- AlSbO3 [R3m], (10-10) surface: DFT (r2SCAN) surface energy 0.9 J/m2